Simulation summary

According to transition-state theory on rev-vdW-DF2//r²SCAN+rVV10, the etch step (*O)3Si(OH) + HF(g) + HF(g) → (*O)2SiF(OH) + *OH + HF(g) (HF breaking the Si-O back bond, with a second HF as the proton's relay) on amorphous SiO₂ surface with 4.1 OH nm⁻² (at a site where one Si atom starts bonded to O at 1.60, O at 1.63, O at 1.64, O at 1.64 Å, 1.45 nm² cell) (remark: r2SCAN+rVV10 missed its lab check on barriers; one patch of a glass that a learned potential made; one site of one small amorphous model; the surface is metastable, as it has a lower form) has a lg(k/s⁻¹) at 25 °C, reactant already adsorbed of -3.2, a lg(k/s⁻¹) at 250 °C, reactant already adsorbed of 3.3 and a lg(k/s⁻¹) at 600 °C, reactant already adsorbed of 6.6. At the transition-state theory on r²SCAN+rVV10 level, the reaction CH3* + H* → CH4(g) (recombinative desorption) at two bonded surface atoms (Si-CH3 and Si-H) on Si(110) surface with its remaining dangling bonds terminated by H (1.25 nm² cell) (remark: this method missed its lab check on barriers) shows a log10(k/s⁻¹) from the start of the reaction path at 400 °C of -8.5, a log10(k/s⁻¹) from the start of the reaction path at 600 °C of -3.4, a log10(k/s⁻¹) from the start of the reaction path at 800 °C of -0.3 and a log10(k/s⁻¹) from the start of the reaction path at 1000 °C of 1.9. According to transition-state theory on r²SCAN+rVV10, the reaction CH3* + H* → CH4(g) (recombinative desorption) at facing atoms of two dimer rows (Ge-CH3 and Ge-H) on otherwise H-saturated Si(001)(2×1) (2.36 nm² cell) (remark: this method missed its lab check on barriers; a state with two lone dangling bonds may have a lower, spin-polarized form) has a log10(k/s⁻¹) from the start of the reaction path at 400 °C of -3.6, a log10(k/s⁻¹) from the start of the reaction path at 600 °C of 0.2, a log10(k/s⁻¹) from the start of the reaction path at 800 °C of 2.7 and a log10(k/s⁻¹) from the start of the reaction path at 1000 °C of 4.3. At the transition-state theory on rev-vdW-DF2//r²SCAN+rVV10 level, the reaction O-H* + O-InMe2* → (O)2InMe* + CH4 (later ligand exchange; following O-H* + InMe3 → O-InMe2* + CH4; the grafted In is bonded to one O and one OH of the surface) on hydroxylated rutile SnO₂(110) with 4.7 terminal and 4.7 bridging OH groups per nm² (1.29 nm² cell) (remark: r2SCAN+rVV10 missed its lab check on barriers; sensitive to the slab's thickness) shows a common logarithm of the reaction rate constant over the barrier (s⁻¹) at T = 100 °C of -0.1, a common logarithm of the reaction rate constant over the barrier (s⁻¹) at T = 200 °C of 2.7, a common logarithm of the reaction rate constant over the barrier (s⁻¹) at T = 300 °C of 4.6 and a common logarithm of the reaction rate constant over the barrier (s⁻¹) at T = 400 °C of 5.9. According to transition-state theory on HSE06-D3(BJ)//r²SCAN+rVV10, the ligand transfer F* + AlCl(CH3)2 → Cl* + AlF(CH3)2, which hands Cl to a top Al atom (originally bonded to 6 F) on 6-coordinate surface site on α-AlF₃(011̄2) (1.92 nm² cell) (remark: r2SCAN+rVV10 missed its lab check on barriers; a higher saddle may lie on the way; a lower path may exist; the products lie above the transition state) has a lg(k/s⁻¹) at 150 °C, reactant already adsorbed of -3.3, a lg(k/s⁻¹) at 250 °C, reactant already adsorbed of -0.3 and a lg(k/s⁻¹) at 350 °C, reactant already adsorbed of 1.8. At the transition-state theory on HSE06-D3(BJ)//r²SCAN+rVV10 level, the reaction SiH2* → SiH* + H* (decomposition of an adsorbed fragment; the group's H moves to a surface Si atom that is bonded to its site) bridging neighbouring atoms of two dimers in one row (Si and Si) on otherwise clean Si(001)-2×1, with one C atom in the nearest like top site that isn't bonded to the site (2.36 nm² cell) (remark: r2SCAN+rVV10 missed its lab check on barriers; a state with two lone dangling bonds may have a lower, spin-polarized form) shows a common logarithm of the reaction rate constant over the barrier (s⁻¹) at T = 400 °C of 6.0, a common logarithm of the reaction rate constant over the barrier (s⁻¹) at T = 600 °C of 7.6, a common logarithm of the reaction rate constant over the barrier (s⁻¹) at T = 800 °C of 8.6 and a common logarithm of the reaction rate constant over the barrier (s⁻¹) at T = 1000 °C of 9.3. According to transition-state theory on HSE06-D3(BJ)//r²SCAN+rVV10, the reaction SiH3CH3(g) → SiH2CH3* + H* (dissociative adsorption) at the two atoms of one dimer (bare Si and bare Si) on clean Si₀.₇₅Ge₀.₂₅(001) surface with (2×1) periodicity (2.41 nm² cell) (remark: r2SCAN+rVV10 missed its lab check on barriers; one random arrangement of the alloy) has a common logarithm of the rate constant in s⁻¹ for the adsorbed reactant to cross the barrier at 800 °C of 10.3 and a common logarithm of the rate constant in s⁻¹ for the adsorbed reactant to cross the barrier at 1000 °C of 10.6.